[HSE06+D3(BJ)] monoclinic C2H3N (ethanenitrile) in P21/c, external pressure of 1.5 GPa: computed Eg = 7.97 eV